{"compound": "wurtzite AlN", "space_group": "P63mc", "system": "Pd on Al's site, charge -3", "method": "r²SCAN", "remark": "such values missed their lab check, which had only other elements", "Al 2p XPS binding energy shift from the pristine host (initial-state approximation, one atom 2.6 Å away from the defect center) [eV]": -1.50, "initial-state Al 2p core-level binding energy shift relative to the pristine crystal, averaged over 2 atoms at 2.9 Å from the defect center (lower value of 2 inequivalent site types at that distance) [eV]": -1.64, "initial-state ΔEB(Al 2p) w.r.t. perfect crystal (avg. of 2 atoms at r = 2.9 Å from defect center, higher-valued of 2 site types at this r) [eV]": -1.45, "initial-state EB(defective) − EB(pristine) for Al 2p, averaged over 2 atoms 3.1 Å from the defect center [eV]": -1.61, "initial-state EB(defective) − EB(pristine) for Al 2p, averaged over 3 atoms 3.3 Å from the defect center [eV]": -1.60}
{"compound": "AlAs", "system": "complex of a C dopant on an As site and an As vacancy, q = +2", "method": "r²SCAN", "remark": "such values missed their lab check, which had only other elements; one k-point can split like atoms by about 0.3 eV", "Al 2p XPS binding energy shift from the pristine host (initial-state approximation, one atom 1.6 Å away from the defect center) [eV]": 0.92, "initial-state EB(defective) − EB(pristine) for Al 2p, averaged over 2 atoms 2.9 Å from the defect center [eV]": 0.51, "initial-state EB(defective) − EB(pristine) for Al 2p, averaged over 2 atoms 3.7 Å from the defect center [eV]": 1.15, "Al 2p XPS binding energy shift from the pristine host (initial-state approximation, one atom 3.9 Å away from the defect center) [eV]": 0.33, "Al 2p XPS binding energy shift from the pristine host (initial-state approximation, one atom 4.9 Å away from the defect center) [eV]": 1.20}
{"compound": "rhombohedral LaAlO3", "space_group": "R-3c", "system": "N on O's site next to a vacancy of La, charge +2", "method": "r²SCAN", "remark": "such values missed their lab check, which had only other elements", "Al 2p XPS binding energy shift from the pristine host (initial-state approximation, one atom 2.8 Å away from the defect center) [eV]": 0.31, "Al 2p XPS binding energy shift from the pristine host (initial-state approximation, one atom 3.0 Å away from the defect center) [eV]": 0.28, "Al 2p binding energy shift from the defect-free crystal in the initial-state approximation, for one atom 3.2 Å from the defect centre (lower value of 2 site types at this distance) [eV]": 0.46, "initial-state ΔEB(Al 2p) w.r.t. perfect crystal (one atom at r = 3.2 Å from defect center, higher-valued of 2 site types at this r) [eV]": 0.71}
{"compound": "alpha-Al2O3", "system": "complex of a Hf dopant on an Al site and an O vacancy, q = -3", "method": "r²SCAN", "remark": "such values missed their lab check, which had only other elements", "Al 2p XPS binding energy shift from the pristine host (initial-state approximation, one atom 1.8 Å away from the defect center) [eV]": -3.06, "Al 2p XPS binding energy shift from the pristine host (initial-state approximation, one atom 2.1 Å away from the defect center) [eV]": -2.47, "Al 2p XPS binding energy shift from the pristine host (initial-state approximation, one atom 2.2 Å away from the defect center) [eV]": -2.60, "Al 2p XPS binding energy shift from the pristine host (initial-state approximation, one atom 2.9 Å away from the defect center) [eV]": -1.23}